Computed values

B1 O3 Sb1 (P2₁/c) was studied in r2SCAN+rVV10, where its bulk modulus of elasticity equals 35.0 GPa.
Within r2SCAN, B1 Bi3 O9 Te1 (P6₃) is found to have a bulk modulus of elasticity of 69.9 GPa.
Within r2SCAN, La2B3C2 (P2/m) is found to have a bulk modulus of elasticity of 73.4 GPa.
Within r2SCAN, CuInHfS3 (P21/m) is found to have a bulk modulus of elasticity of 37.9 GPa.
Within r2SCAN, LaAgGe2S6 (C2/c) is found to have a bulk modulus of elasticity of 26.9 GPa.
Within r2SCAN, Ca3 La2 N4 (C2/m) is found to have a bulk modulus of elasticity of 47.8 GPa.
Within r2SCAN, AgGaCr2O8 (P-3) is found to have a bulk modulus of elasticity of 47.8 GPa.
Within r2SCAN, Cl1 In5 S5 (P2₁/m) is found to have a bulk modulus of elasticity of 36.2 GPa.
Within r2SCAN, O12 P3 Sn1 Ta1 (R3c) is found to have a bulk modulus of elasticity of 82.3 GPa.
Within r2SCAN+rVV10, Ba3SnS4 (Pmm2) is found to have a bulk modulus of elasticity of 36.0 GPa.
Within r2SCAN+rVV10, Tl2Zr(BO3)2 (R-3m) is found to have a bulk modulus of elasticity of 47.1 GPa.
Within r2SCAN, Al2 Pd5 Ta1 (I4/mmm) is found to have a bulk modulus of elasticity of 197 GPa.
As1 Bi3 Se3 (P2₁/m) was studied in r2SCAN+rVV10, where its bulk modulus of elasticity equals 27.9 GPa.
Fe1 Ge1 O6 Sr2 (Fm3̄m) was studied in r2SCAN+U, where its bulk modulus of elasticity equals 137 GPa.
Within r2SCAN, Au1 Ba2 Cu1 O4 (P4/mmm) is found to have a bulk modulus of elasticity of 75.5 GPa.
Within r2SCAN+rVV10, As1 La4 Rh1 Te2 (P2/m) is found to have a bulk modulus of elasticity of 57.0 GPa.
Cu1 Nb13 O33 (C2/m) was studied in r2SCAN, where its bulk modulus of elasticity equals 179 GPa.
In experiments on GaSb (zincblende, F-43m), the bulk modulus is 56 GPa. Within r2SCAN+rVV10, wurtzite GaSb (P63mc) is found to have a bulk modulus of elasticity of 55.8 GPa.
Ba2 Ge1 O6 Zr1 (Fm3̄m) was studied in r2SCAN, where its bulk modulus of elasticity equals 175 GPa.
Sb2(SO4)3 (P21/c) was studied in r2SCAN, where its bulk modulus of elasticity equals 26.5 GPa.
Within r2SCAN, Ba2 Ca1 Cu4 O8 (Cmmm) is found to have a bulk modulus of elasticity of 98.4 GPa.
Within r2SCAN+rVV10, Al1 Se3 Y1 (Cmc2₁) is found to have a bulk modulus of elasticity of 28.5 GPa.
NiIr2Zn5 (I4/mmm) was studied in r2SCAN, where its bulk modulus of elasticity equals 183 GPa.
Within r2SCAN+rVV10, Ba3Rh4Sb4 (Immm) is found to have a bulk modulus of elasticity of 73.8 GPa.
When Li1 O3 Ta1 (trigonal, R3c) is measured, the bulk modulus is 126.36 GPa (298 K, Hill average of measured adiabatic single-crystal elastic constants). Li1 O3 Ta1 (R3m) was studied in r2SCAN, where its bulk modulus of elasticity equals 170 GPa.
Ga1 Sr2 Zn2 (C2/m) was studied in r2SCAN, where its bulk modulus of elasticity equals 32.0 GPa.
Within r2SCAN, Au1 La2 Si2 (C2/m) is found to have a bulk modulus of elasticity of 75.0 GPa.
Within r2SCAN, C15 YbRh₂ is found to have a bulk modulus of elasticity of 157 GPa.
Bi2 Sc6 Si1 (P6̄2m) was studied in r2SCAN, where its bulk modulus of elasticity equals 72.4 GPa.
Within r2SCAN, alpha-Hg₂Te₂O₇ is found to have a bulk modulus of elasticity of 84.1 GPa.
Ba8Au2In (C2/m) was studied in r2SCAN, where its bulk modulus of elasticity equals 15.4 GPa.
Within r2SCAN, Ag1 F5 Zn2 (Cmcm) is found to have a bulk modulus of elasticity of 66.7 GPa.